DFT results

r2SCAN predicts that a freestanding 1.3 nm (0001) film of hexagonal TaN (tantalum mononitride) in P-6m2 (9 atomic planes, Ta termination on each side, ordered N adsorption on the top surface at 6.7 atoms nm⁻², [11-20] transport at 300 K, from projections onto atom-centered spheres) (remark: a slightly lower magnetic state may exist) has a ballistic conductance projected onto layer 6 from the top (N), normalised to the total of 0.3 %, a ballistic conductance projected onto layer 7 from the top (Ta), normalised to the total of 5.5 %, a ballistic conductance projected onto layer 8 from the top (N), normalised to the total of 2.2 % and a ballistic conductance projected onto layer 9 from the top (Ta), normalised to the total of 52.0 %. r2SCAN predicts that an isolated [100] wire in vacuum, 0.81 nm in diameter, of orthorhombic IrSi (iridium monosilicide) in Pnma (20 atoms per unit cell, composition Ir10Si10, T = 300 K, transport along the wire axis, projected onto atomic spheres) (remark: partly reconstructed from the ideal cut; gapped, so only thermal carriers conduct and the value is very unsure) has a fraction of the ballistic conductance carried by undercoordinated atoms of 88.0 %. r2SCAN gives a free-standing 1.22 nm thick (100) film of PtAl in P213 (10 atomic layers, both faces Al/Pt-terminated and cut 0.92 Å above the next Al/Pt layer, with 4.2 N atoms/nm² adsorbed in an ordered layer on the top face, 300 K, current along the more conductive in-plane <100> axis, by projection on atomic spheres) (remark: the adsorbed layer is unstable against desorbing as molecules) a G_layer/G_total (ballistic, layer 6 from the top, Al/Pt) of 8.2 %, a G_layer/G_total (ballistic, layer 7 from the top, Al/Pt) of 9.0 %, a G_layer/G_total (ballistic, layer 8 from the top, Al/Pt) of 7.7 %, a G_layer/G_total (ballistic, layer 9 from the top, Al/Pt) of 13.0 % and a G_layer/G_total (ballistic, layer 10 from the top, Al/Pt) of 12.8 %. r2SCAN gives an isolated [100] wire in vacuum, 0.81 nm in diameter, of orthorhombic Ni2Si (dinickel silicide) in Pnma (24 atoms per unit cell, composition Ni16Si8, T = 300 K, transport along the wire axis, projected onto atomic spheres) (remark: partly reconstructed from the ideal cut; very sensitive to the Fermi level) a fraction of the ballistic conductance carried by undercoordinated atoms of 80.0 %. r2SCAN predicts that a free-standing 0.42 nm thick (01-12) film of Pt2Al3 in P-3m1 (6 atomic layers, 300 K, current along [2-1-10], by projection on atomic spheres) has a ballistic conductance projected onto layer 1 from the top (Al), normalised to the total of 4.6 %, a G_layer/G_total (ballistic, layer 2 from the top, Al/Pt) of 41.2 % and a ballistic conductance projected onto layer 3 from the top (Al), normalised to the total of 4.3 %. r2SCAN predicts that a freestanding 1.04 nm (111) film of cubic AuAl2 (purple gold) in Fm-3m (9-atomic-layer slab, Al-terminated on both sides, unrelaxed spacing of 0.87 Å to the subsurface Au layer, T = 300 K, transport along [10-1], projected onto atomic spheres) has a ballistic conductance projected onto layer 1 from the top (Al), normalised to the total of 8.3 %, a ballistic conductance projected onto layer 2 from the top (Au), normalised to the total of 19.7 %, a ballistic conductance projected onto layer 3 from the top (Al), normalised to the total of 5.4 %, a ballistic conductance projected onto layer 4 from the top (Al), normalised to the total of 6.3 % and a ballistic conductance projected onto layer 5 from the top (Au), normalised to the total of 20.8 %. r2SCAN gives a freestanding 1.16 nm (101) film of tetragonal Al3Hf in I4/mmm (D0_22, 13-layer slab, both surfaces Al-terminated, cleavage plane 0.90 Å above the next Al plane, T = 300 K, transport along [010], atomic-sphere projection) (remark: partly reconstructed from the ideal cut) a ballistic conductance projected onto layer 7 from the top (Hf), normalised to the total of 21.9 %. r2SCAN predicts that a freestanding 1.08 nm (0001) film of hexagonal Os (osmium) in P6_3/mmc (5 atomic layers thick, top surface covered by an ordered oxygen overlayer at 7.7 atoms nm⁻², T = 300 K, current ∥ [11-20], from atomic-sphere projections) has a relative contribution of adsorbed oxygen to the ballistic conductance of 1.3 %, a fraction of the ballistic conductance carried by layer 1 from the top of 21.1 %, a fraction of the ballistic conductance carried by layer 2 from the top of 19.1 %, a fraction of the ballistic conductance carried by layer 3 from the top of 17.2 %, a fraction of the ballistic conductance carried by layer 4 from the top of 16.6 % and a fraction of the ballistic conductance carried by layer 5 from the top of 24.7 %. r2SCAN predicts that a freestanding 1.24 nm (111) film of orthorhombic TiSi2 (titanium disilicide) in Fddd (a < b < c setting, 20 atomic layers, Si-terminated on both faces with the cut 0.28 Å above the next Si layer, ordered O adlayer of 4.4 atoms/nm² on the top face, 300 K, current along [1-10], projected onto atomic spheres) (remark: partly reconstructed from the ideal cut) has a ballistic conductance projected onto layer 6 from the top (Si), normalised to the total of 1.4 %, a ballistic conductance projected onto layer 7 from the top (Si), normalised to the total of 1.1 %, a ballistic conductance projected onto layer 8 from the top (Si), normalised to the total of 1.3 %, a ballistic conductance projected onto layer 9 from the top (Si), normalised to the total of 1.1 %, a ballistic conductance projected onto layer 10 from the top (Ti), normalised to the total of 10.4 % and a ballistic conductance projected onto layer 11 from the top (Ti), normalised to the total of 11.2 %.